Computed values

| formula | symmetry | system | method | remark | E_f [eV per atom] |
|---|---|---|---|---|---|
| Fr3CuAg2Bi2 | C2/m, no. 12 | C2/m ordering, 33% unlike pairs | DFT-r2SCAN | doubtful: it includes the strain energy of another functional's geometry | -0.2 |